Computed values

Calculations on the Cu$_2$CdSnTe$_2$S$_2$(001) surface (space group Fmm2) with DFT (r2SCAN) yield a surface energy of 0.29 J/m2.
With DFT (r2SCAN), we obtain for the (10-14) surface of Hf2ZrFe9 (space group R-3m) a surface energy of 2.64 J/m2.